Computed values

When a (010) film of Ca2MnO4 (about 14 Å thick (on the ordered crystal's own axes), with Pb for the outermost Ca) is calculated with DFT-LDA, the largest on-site spin moment is 3.000 μB.

When Ge_Sb in MgPt₇Sb₂P₂ (space group C2/m) (1/8 substitution) is calculated with DFT (r2SCAN), the cell length a is 5.469 Å, the b-axis lattice constant is 5.468 Å, the c lattice constant is 14.81 Å, the average distance from the dopant site to its 5 nearest neighbors is 2.658 Å and the relative change in mean atomic volume is -0.562 %.

We ran DFT (r2SCAN) on neutral Vac_Sc (15-fold site) in Sc₃PdO (space group Cmcm) (30-atom cell, chemical potentials of the pure elements) and found that its formation energy is 2.19 eV.

When the (101) surface of Hf4ZrCo5 (space group P4/mmm) (9.2 Å film) is calculated with hybrid DFT (HSE06), the work function is 3.91 eV.